HSE06 gives an Au(i) center in cristobalite-like GeSe2 (I-42d, no. 122) a d_min(Au–Se), q = +1 of 2.58 Å and a d_min(Au–Se), q = 0 of 2.55 Å.

HSE06 gives an Au(i) center in 2H-MoSe2 a d_min(Au–Se), q = +1 of 2.33 Å and a d_min(Au–Se), q = -1 of 2.64 Å.